vdW-DF-C09 gives VHfZr$_{4}$N$_{6}$ (space group C2/m) an electronic density of states near the Fermi level (within about 0.4 eV) of 0.386 states/eV per atom.